DFT results

Calculations on gaseous AlH3(NCMe) (name: (acetonitrile)trihydridoaluminium) with ωB97X-D3(BJ) yield a Hirshfeld charge on Al of 0.28 e, a Hirshfeld charge per terminal H on the central Al atom of -0.19 e and a Hirshfeld charge on the acetonitrile ligand of 0.29 e.

Calculations on gaseous Al(tBu)Cl2⁻ (doublet, anion of: (tert-butyl)dichloroaluminium) with ωB97X-D3(BJ) yield a Hirshfeld charge on Al of 0.13 e, a q_Hirshfeld(tBu) of -0.41 e, a charge on each chlorine atom by Hirshfeld partitioning of -0.36 e, a Hirshfeld spin population on the Al atom of 0.73, a Hirshfeld spin population on the tert-butyl ligand of 0.14 and an integrated spin density on each Cl atom (Hirshfeld partitioning) of 0.07.

With ωB97X-D3(BJ), we obtain for gaseous AlH(SiMe3) (name: hydrido(trimethylsilyl)aluminium) a Hirshfeld charge on Al of 0.21 e, a Hirshfeld charge of the lone H atom attached to the central Al atom of -0.17 e, a Hirshfeld charge on the trimethylsilyl ligand of -0.04 e, a Hirshfeld spin population on the Al atom of 0.77, a spin population (Hirshfeld) of the terminal hydrogen attached to the central aluminum of 0.06 and a Hirshfeld spin population on the trimethylsilyl ligand of 0.17.

With ωB97X-D3(BJ), we obtain for gaseous AlMe(NH2)⁺ (singlet, cation of: amido(methyl)aluminium) a Hirshfeld charge on Al of 0.99 e, a methyl ligand charge (Hirshfeld) of 0.04 e and a Hirshfeld charge on the NH2 ligand of -0.03 e.

Calculations on gaseous Al(NMe2)⁺ (doublet, cation of: (dimethylamido)aluminium) with ωB97X-D3(BJ) yield a Hirshfeld charge on Al of 0.56 e, a Hirshfeld charge of the dimethylamido group of 0.44 e, a Hirshfeld spin population on the Al atom of 0.04 and a spin population (Hirshfeld) on N(CH3)2 of 0.96.

Calculations on gaseous AlH(nBu)⁺ (singlet, cation of: butylhydridoaluminium) with ωB97X-D3(BJ) yield a Hirshfeld charge on Al of 0.76 e, a Hirshfeld charge of the lone H atom attached to the central Al atom of -0.09 e and a Hirshfeld charge on the butyl ligand of 0.34 e.

With ωB97X-D3(BJ), we obtain for gaseous Al(SiMe3)Cl⁺ (singlet, rearranged, cation of: chloro(trimethylsilyl)aluminium) a Hirshfeld charge on Al of 0.54 e and a Hirshfeld charge on Cl of -0.01 e.

With ωB97X-D3(BJ), we obtain for gaseous AlPhCl2⁺ (doublet, cation of: dichloro(phenyl)aluminium) a Hirshfeld charge on Al of 0.59 e, a Hirshfeld charge on the phenyl ligand of 0.70 e, a charge on each chlorine atom by Hirshfeld partitioning of -0.14 e, a Hirshfeld spin population on the Al atom of 0.00, a Hirshfeld spin population on the phenyl ligand of 1 and an integrated spin density on each Cl atom (Hirshfeld partitioning) of 0.00.

Calculations on gaseous Al(NMe3) (name: (trimethylamine)aluminium) with ωB97X-D3(BJ) yield a Hirshfeld charge on Al of -0.21 e, a Hirshfeld charge on the trimethylamine ligand of 0.21 e, a Hirshfeld spin population on the Al atom of 0.85 and a Hirshfeld spin population on the trimethylamine ligand of 0.14.

Calculations on gaseous AlBr3(PMe3) (name: tribromo(trimethylphosphine)aluminium) with ωB97X-D3(BJ) yield a Hirshfeld charge on Al of 0.27 e, a charge on each bromine atom by Hirshfeld partitioning of -0.23 e and a Hirshfeld charge on the trimethylphosphine ligand of 0.41 e.

With ωB97X-D3(BJ), we obtain for gaseous AlMe2(NCO)⁺ (doublet, cation of: (isocyanato)dimethylaluminium) a Hirshfeld charge on Al of 0.81 e, a lowest Hirshfeld charge on a single methyl ligand of 0.04 e, a max. Hirshfeld charge on one Me ligand of 0.30 e, a Hirshfeld charge on the isocyanato ligand of -0.15 e, a Hirshfeld spin population on the Al atom of 0.12 and a minimum Hirshfeld spin population on a single methyl ligand of 0.16.

With ωB97X-D3(BJ), we obtain for gaseous AlCl2(NMe2)⁺ (doublet, cation of: dichloro(dimethylamido)aluminium) a Hirshfeld charge on Al of 0.68 e, a charge on each chlorine atom by Hirshfeld partitioning of -0.09 e, a Hirshfeld charge of the dimethylamido group of 0.50 e, a Hirshfeld spin population on the Al atom of 0.05, an integrated spin density on each Cl atom (Hirshfeld partitioning) of 0.00 and a spin population (Hirshfeld) on N(CH3)2 of 0.95.

Calculations on gaseous Al(PH3)⁻ (triplet, anion of: (phosphine)aluminium) with ωB97X-D3(BJ) yield a Hirshfeld charge on Al of -0.79 e, a Hirshfeld (stockholder) charge on the phosphane ligand of -0.21 e, a Hirshfeld spin population on the Al atom of 1.43 and a spin population on the PH3 fragment from Hirshfeld analysis of 0.57.

With ωB97X-D3(BJ), we obtain for gaseous AlClBr2 (name: dibromochloroaluminium) a Hirshfeld charge on Al of 0.48 e, a Hirshfeld charge on Cl of -0.18 e and a charge on each bromine atom by Hirshfeld partitioning of -0.15 e.

With ωB97X-D3(BJ), we obtain for gaseous Al(MeCp)Me (name: methyl(methylcyclopentadienyl)aluminium) a Hirshfeld charge on Al of 0.27 e, a total Hirshfeld charge of the CH₃C₅H₄ fragment of -0.07 e, a methyl ligand charge (Hirshfeld) of -0.20 e, a Hirshfeld spin population on the Al atom of 0.68, a Hirshfeld-partitioned spin population of the methylcyclopentadienide ligand of 0.15 and a Hirshfeld spin population of the methyl group of 0.17.

With ωB97X-D3(BJ), we obtain for gaseous AlCpH2 (name: (cyclopentadienyl)dihydridoaluminium) a Hirshfeld charge on Al of 0.40 e, a net Hirshfeld charge on the C₅H₅ ligand of -0.02 e and a Hirshfeld charge per terminal H on the central Al atom of -0.18 e.

With ωB97X-D3(BJ), we obtain for gaseous AlMe(OMe) (name: methoxo(methyl)aluminium) a Hirshfeld charge on Al of 0.43 e, a methyl ligand charge (Hirshfeld) of -0.17 e, a Hirshfeld charge on the methoxy ligand of -0.26 e, a Hirshfeld spin population on the Al atom of 0.77, a Hirshfeld spin population of the methyl group of 0.15 and an OCH3 group spin population (Hirshfeld) of 0.08.

With ωB97X-D3(BJ), we obtain for gaseous AlH2(NHMe)⁻ (doublet, anion of: dihydrido(methylamido)aluminium) (remark: the ion is at best metastable) a Hirshfeld charge on Al of -0.13 e, a Hirshfeld charge per terminal H on the central Al atom of -0.24 e, a Hirshfeld charge on the methylamido ligand of -0.40 e, a Hirshfeld spin population on the Al atom of 0.80, a Hirshfeld Nα − Nβ for each terminal H on the central Al of 0.05 and a Hirshfeld spin population on the methylamido ligand of 0.11.

Calculations on gaseous AlMe(SMe)⁺ (singlet, cation of: (methanethiolato)(methyl)aluminium) with ωB97X-D3(BJ) yield a Hirshfeld charge on Al of 0.86 e, a methyl ligand charge (Hirshfeld) of 0.03 e and a Hirshfeld charge on the methanethiolato ligand of 0.11 e.

Calculations on gaseous AlH3⁺ (doublet, cation of: aluminium trihydride) with ωB97X-D3(BJ) yield a Hirshfeld charge on Al of 0.93 e, a lowest Hirshfeld (stockholder) charge at any one hydrogen centre of -0.04 e, a most positive Hirshfeld charge on a single H atom of 0.06 e, a Hirshfeld spin population on the Al atom of 0.31, a lowest integrated spin density on a single H atom (Hirshfeld partitioning) of -0.01 and a maximum Hirshfeld spin population on a single H atom of 0.35.

Calculations on gaseous AlBr3⁻ (doublet, anion of: aluminium tribromide) with ωB97X-D3(BJ) yield a Hirshfeld charge on Al of 0.07 e, a charge on each bromine atom by Hirshfeld partitioning of -0.36 e, a Hirshfeld spin population on the Al atom of 0.72 and an integrated spin density on each Br atom (Hirshfeld partitioning) of 0.09.

With ωB97X-D3(BJ), we obtain for gaseous AlMe2(NSi2H6)⁺ (doublet, cation of: (disilylamido)dimethylaluminium) a Hirshfeld charge on Al of 0.67 e, a Hirshfeld charge on each CH3 ligand of -0.07 e, a Hirshfeld charge on the disilylamido ligand of 0.48 e, a Hirshfeld spin population on the Al atom of 0.03, a Hirshfeld spin population ρ_spin of each coordinated methyl group of 0.03 and a Hirshfeld spin population on the disilylamido ligand of 0.91.

Calculations on gaseous AlClI⁻ (singlet, anion of: chloroiodoaluminium) with ωB97X-D3(BJ) yield a Hirshfeld charge on Al of -0.12 e, a Hirshfeld charge on Cl of -0.41 e and a Hirshfeld charge on I of -0.47 e.

Calculations on gaseous AlMe(NHMe) (name: methyl(methylamido)aluminium) with ωB97X-D3(BJ) yield a Hirshfeld charge on Al of 0.37 e, a methyl ligand charge (Hirshfeld) of -0.18 e, a Hirshfeld charge on the methylamido ligand of -0.19 e, a Hirshfeld spin population on the Al atom of 0.81, a Hirshfeld spin population of the methyl group of 0.13 and a Hirshfeld spin population on the methylamido ligand of 0.07.

With ωB97X-D3(BJ), we obtain for gaseous AlCl(NMe3)⁺ (doublet, cation of: chloro(trimethylamine)aluminium) a Hirshfeld charge on Al of 0.58 e, a Hirshfeld charge on Cl of -0.12 e, a Hirshfeld charge on the trimethylamine ligand of 0.54 e, a Hirshfeld spin population on the Al atom of 0.79, a Hirshfeld spin population on the Cl atom of 0.09 and a Hirshfeld spin population on the trimethylamine ligand of 0.12.

Calculations on gaseous AlCl3 (name: aluminium trichloride) with ωB97X-D3(BJ) yield a Hirshfeld charge on Al of 0.54 e and a charge on each chlorine atom by Hirshfeld partitioning of -0.18 e.

Calculations on gaseous AlEtCl2⁻ (doublet, anion of: dichloro(ethyl)aluminium) with ωB97X-D3(BJ) yield a Hirshfeld charge on Al of 0.10 e, a Hirshfeld (stockholder) charge of the coordinated ethyl group of -0.36 e, a charge on each chlorine atom by Hirshfeld partitioning of -0.37 e, a Hirshfeld spin population on the Al atom of 0.76, a Hirshfeld spin density on the ethyl group of 0.11 and an integrated spin density on each Cl atom (Hirshfeld partitioning) of 0.07.

Calculations on gaseous AlH3(C2H4)⁻ (doublet, anion of: (ethylene)trihydridoaluminium) with ωB97X-D3(BJ) yield a Hirshfeld charge on Al of 0.16 e, a Hirshfeld charge per terminal H on the central Al atom of -0.25 e, a stockholder (Hirshfeld) charge on the coordinated ethene of -0.43 e, a Hirshfeld spin population on the Al atom of 0.08, a Hirshfeld Nα − Nβ for each terminal H on the central Al of 0.02 and a Hirshfeld spin population on the ethylene ligand of 0.90.

With ωB97X-D3(BJ), we obtain for gaseous AlH2(NCO) (name: dihydrido(isocyanato)aluminium) a Hirshfeld charge on Al of 0.61 e, a charge on each hydrogen atom by Hirshfeld partitioning of -0.15 e and a Hirshfeld charge on the isocyanato ligand of -0.31 e.

With ωB97X-D3(BJ), we obtain for gaseous Al(OMe)3 (name: trimethoxoaluminium) a Hirshfeld charge on Al of 0.71 e and a net Hirshfeld charge per methoxo group of -0.24 e.

Calculations on gaseous AlMe2(OSiMe3) (name: dimethyl(trimethylsiloxo)aluminium) with ωB97X-D3(BJ) yield a Hirshfeld charge on Al of 0.64 e, a Hirshfeld charge on each CH3 ligand of -0.18 e and a Hirshfeld charge on the trimethylsiloxo ligand of -0.28 e.

With ωB97X-D3(BJ), we obtain for gaseous AlMe2(Me-amd)⁻ (doublet, anion of: (N,N'-dimethylacetamidinato)dimethylaluminium) (remark: the ion is at best metastable) a Hirshfeld charge on Al of 0.47 e, a Hirshfeld charge on each CH3 ligand of -0.32 e, a Hirshfeld charge on the N,N'-dimethylacetamidinato ligand of -0.83 e, a Hirshfeld spin population on the Al atom of 0.05, a Hirshfeld spin population ρ_spin of each coordinated methyl group of 0 and a Hirshfeld spin population on the N,N'-dimethylacetamidinato ligand of 0.93.